First-principles data

We ran r2SCAN+rVV10 on a surface Zr atom (bonded to 6 O; 1.8 Å below the adsorbate-free surface's top heavy atom) beside intact adsorbed Ti(NMe2)4 on hydroxylated monoclinic ZrO2(-111), with 4.5 bridging OH per nm² (coverage 0.75 per nm²) (remark: a bond of the surface opens) and found that its minimum bond distance r_min(Zr–O) is 2.06 Å and its longest Zr–O bond length is 2.17 Å.